Computed values

Q: What does HSE06 ΔSCF on r²SCAN+rVV10 geometries give for a C atom (bonded to H, 2 C and Hf; one of 5 alike) of intact adsorbed HfCp(NMe2)3 on amorphous InGaZnO$_{4}$ with a surface OH density of 6.9 nm⁻² (adsorbate coverage of 0.86 per nm²) (remark: not checked against measurements; one small patch, and a learned potential made the glass; the surface is metastable, as it has a lower form)?
A: The C 1s binding energy shift relative to C bonded to H, 2 C and Hf in gas-phase HfCp(NMe2)3 is -0.37 eV.